Simulation summary

B₆C (space group R-3m) by r2SCAN => B root mean square displacement (1D RMSD) at 298 K 0.059 Å, C root mean square displacement (1D RMSD) at 298 K 0.056 Å
InTeS (space group P21/c) by HSE06 with spin–orbit coupling => intrinsic S(300 K) along the σ_max axis 690 μV/K, intrinsic S(600 K) along the σ_max axis 422 μV/K, intrinsic S(900 K) along the σ_max axis 315 μV/K, intrinsic thermopower along the second most conductive direction at 300 K -415 μV/K, intrinsic thermopower along the second most conductive direction at 600 K -176 μV/K, intrinsic thermopower along the second most conductive direction at 900 K -119 μV/K
Ti3NbN4 (space group Pm-3m) by r2SCAN => directionally averaged linear thermal expansion coefficient αL at 1000 K 9.8 ppm/°C, directionally averaged linear thermal expansion coefficient αL at 1300 K 10.0 ppm/°C
Ca₂F₂O₂ (space group C2/m) by r2SCAN => vib. free energy (50 K) 55 meV per atom, vib. free energy (100 K) 54 meV per atom, vib. free energy (200 K) 45 meV per atom, vib. free energy (298 K) 28 meV per atom, vib. free energy (600 K) -65 meV per atom, vib. free energy (1000 K) -245 meV per atom
AsGePSi (space group P3m1) by r2SCAN+rVV10 => Ge root mean square displacement (1D RMSD) at 298 K 0.100 Å, Si root mean square displacement (1D RMSD) at 298 K 0.097 Å, As root mean square displacement (1D RMSD) at 298 K 0.102 Å, P root mean square displacement (1D RMSD) at 298 K 0.098 Å
CaIrSn2 (space group Cmcm) by r2SCAN => plasma energy ħω_p along a 4.7 eV, plasma energy ħω_p in the b direction 3.3 eV, c-axis plasma frequency 4.0 eV
gadolinium pyrogermanate (Gd₂Ge₂O₇) (space group P1) by r2SCAN and HSE06 => static dielectric constant 15
CHo₂N₂O₂ (space group P-3m1) by r2SCAN => avg. on-site spring constant k of Ho 258 N/m, avg. on-site spring constant k of C 873 N/m, avg. on-site spring constant k of O 210 N/m, avg. on-site spring constant k of N 492 N/m
Li2BeSiO4 (space group Pc), electrons by HSE06 with spin–orbit coupling => maximum power factor divided by relaxation time at 300 K 3.1 ×10¹⁰ W/(m K² s), maximum power factor divided by relaxation time at 600 K 8.6 ×10¹⁰ W/(m K² s), maximum power factor divided by relaxation time at 900 K 15 ×10¹⁰ W/(m K² s)
Ca₆SeTe₅ (space group C2/m) by r2SCAN with spin–orbit coupling => σ/τ at zero doping and T = 900 K 0.00023 ×10¹⁸ per Ω m s
O₄Y₂Zn (space group C2/m) by r2SCAN => energy above the ground-state hull 63 meV per atom, cohesive energy 6.18 eV per atom, ρ 5.18 g/cm³
Mn2VO9 (space group P21) by r2SCAN+U+rVV10 and HSE06 => largest piezoelectric energy harvesting (PEH) figure of merit 0.42 GPa
AgHgPS₄ (space group Pc), mobile holes (h⁺) by r2SCAN with spin–orbit coupling => Seebeck coefficient S at T = 900 K and doping concentration 1e+18 cm⁻³ 707 μV/K, Seebeck coefficient S at T = 900 K and doping concentration 1e+19 cm⁻³ 509 μV/K, Seebeck coefficient S at T = 900 K and doping concentration 1e+20 cm⁻³ 316 μV/K, Seebeck coefficient S at T = 900 K and doping concentration 1e+21 cm⁻³ 147 μV/K
AlNi₂O₄ (space group Imma) by r2SCAN+U (remark: has imaginary modes; may be too low, without LO-TO splitting) => phonon cut-off frequency ν_max 709 cm^-1
MnRbSb (space group P4/nmm), at 300 K by r2SCAN+rVV10 => a-axis lattice thermal conductivity of a single 100 nm grain 3.2 W/(m·K), grain-interior phonon thermal conductivity parallel to b at 100 nm grain size 3.2 W/(m·K), intragranular κ_lat along the c axis (grain size 100 nm) 0.93 W/(m·K)
iron(III) iodate (Fe(IO₃)₃) (space group P6₃), at 600 K by r2SCAN => heat-carrier mean free path (median) 7.7 nm, κ-weighted median phonon speed 1.8 km s⁻¹, median lifetime of heat-carrying phonons 3.8 ps
alphaII-vanadyl phosphate by r2SCAN and r2SCAN+rVV10 => static dielectric constant 13
CaPt₅ (space group P6/mmm) by r2SCAN => Ca root mean square displacement (1D RMSD) at 298 K 0.130 Å, Pt root mean square displacement (1D RMSD) at 298 K 0.077 Å
titanium arsenide (TiAs) (space group P6₃/mmc) by r2SCAN => αV/3 at 300 K 9.6 ppm/°C, mean coefficient of linear thermal expansion from 300 to 1000 K 10.4 ppm/°C, coefficient of thermal expansion at 300 K in the full quasiharmonic approximation 10.0 ppm/°C, electronic contribution to the thermal expansion coefficient 0.2 ppm/°C, mode-averaged Grüneisen parameter ⟨γ⟩ at T = 300 K 1.60, thermal pressure coefficient at 300 K 3.6 MPa/K
AsCaSbSrZn (space group Cmc2₁) by r2SCAN+rVV10 => centroid of the Sr-projected phonon DOS 108 cm^-1, centroid of the Ca-projected phonon DOS 178 cm^-1, centroid of the Zn-projected phonon DOS 124 cm^-1, centroid of the Sb-projected phonon DOS 112 cm^-1, centroid of the As-projected phonon DOS 142 cm^-1
ordered BaTe₀.₇₅Se₀.₂₅ (space group Cmmm), n-type carriers by r2SCAN with spin–orbit coupling => Seebeck coefficient S at T = 900 K and doping concentration 1e+18 cm⁻³ -636 μV/K, Seebeck coefficient S at T = 900 K and doping concentration 1e+19 cm⁻³ -438 μV/K, Seebeck coefficient S at T = 900 K and doping concentration 1e+20 cm⁻³ -245 μV/K, Seebeck coefficient S at T = 900 K and doping concentration 1e+21 cm⁻³ -89 μV/K
Ca2BiO2(AsO4) (space group Cmc21), at 600 K by r2SCAN => κL along a 1.1 W/(m·K), κph ∥ b 0.75 W/(m·K), lattice thermal conductivity along the c axis 1.6 W/(m·K)
plumboselite (O₅Pb₃Se), n-type carriers by HSE06 with spin–orbit coupling => Seebeck coefficient S at T = 900 K and doping concentration 1e+18 cm⁻³ -692 μV/K, Seebeck coefficient S at T = 900 K and doping concentration 1e+19 cm⁻³ -495 μV/K, Seebeck coefficient S at T = 900 K and doping concentration 1e+20 cm⁻³ -306 μV/K, Seebeck coefficient S at T = 900 K and doping concentration 1e+21 cm⁻³ -143 μV/K
magnesium pyrovanadate (Mg₂V₂O₇) (space group C2/c), n-type carriers by r2SCAN with spin–orbit coupling => Seebeck coefficient S at T = 600 K and doping concentration 1e+18 cm⁻³ -784 μV/K, Seebeck coefficient S at T = 600 K and doping concentration 1e+19 cm⁻³ -586 μV/K, Seebeck coefficient S at T = 600 K and doping concentration 1e+20 cm⁻³ -387 μV/K, Seebeck coefficient S at T = 600 K and doping concentration 1e+21 cm⁻³ -189 μV/K